First-principles data

| crystal | symmetry | case | theory | remark | result |
|---|---|---|---|---|---|
| CoFe4Ni7 | #2 | - | PBEsol+DMFT | - | largest screened d-shell local moment in the paramagnetic phase 2.289 Bohr magnetons; maximum equal-time d-shell moment 2.611 Bohr magnetons |
| LiN2V | #122 | neutral vanadium antisite on the lithium site, 40 atoms per supercell | DFT (PBEsol) | - | cell spin magnetic moment 3.926 Bohr magnetons; maximum atom-resolved spin moment 1.123 Bohr magnetons |
| Co5Cr (100) surface | #12 | film 11.0 angstroms in thickness | DFT (PBEsol) | doubtful | surface energy per unit area 3.2 J m⁻² |
| chalcopyrite copper aluminum telluride | - | substitutional sodium impurity at the aluminum site, 1 out of 8 | r2SCAN meta-GGA | - | substitution energy 0.8 eV |